{"compound": "IrMgH3", "space_group": "P-3m1", "method": "r2SCAN", "volume [Å³ per atom]": 9.5}
{"compound": "PtCaGe", "space_group": "Pnma", "method": "r²SCAN, for the best-conducting or the mean polarisation", "energy of the lowest plasmon for the best-conducting or the mean polarisation [eV]": 13.74}
{"compound": "ordered Sn0.5Ge0.5O2", "space_group": "I-4", "method": "r2SCAN", "electron effective mass [electron masses]": 0.52}
{"compound": "Bi4RuI2", "space_group": "I4/m", "method": "r²SCAN+rVV10", "holes' distance to the next band at their edge [eV]": 0.64, "electrons' least distance to the next band, among the states near their edge [eV]": 0.00, "holes' least distance to the next band, among the states near their edge [eV]": 0.14, "mean mass of the heavier carrier [mₑ]": 3.46, "contrast between the electrons' and the holes' directions": 8.4}